Sr₆CuAg (P-31c, trigonal) | r2SCAN meta-GGA | plasma energy ħω_p (r2SCAN): 1.84 eV | r2SCAN square-wire resistivity ρ (w = 8 nm, T = 300 K): 128.2 micro-ohm cm | electrical resistivity due to phonon scattering at 77 K, calculated with Ziman's formula and the r2SCAN functional: 14.87 micro-ohm cm | electron momentum relaxation time at 300 K (Drude model): 22.6 fs | r2SCAN phonon-limited TCR at 300 K: 0.338 % per K | resistivity anisotropy ρ_max/ρ_min (r2SCAN): 1.04
ordered Mg₀.₅Zn₀.₅GeAs₂ (I-4, tetragonal) | DD-r²SCANH with spin-orbit coupling | theoretical E_g: 1.15 eV